DFT results

| Formula | Space group | Case | Method | Result |
|---|---|---|---|---|
| rhombohedral ordered GaTe0.5Se0.5 | R3m, #160 | under biaxial strain of +1.5% in the (0001) plane | SevenNet-l3i5+D3(BJ) (machine-learned potential) | strain energy Es 2.921 meV per atom; mean in-plane stress (negative in compression) 1.124 GPa |
| orthorhombic RhGaS | Pmn2_1, #31 | +1% strain applied along the [010] axis | rMS-RPBEl | strain energy Es 0.784 meV per atom; uniaxial stress σ (positive in tension) 1.531 GPa |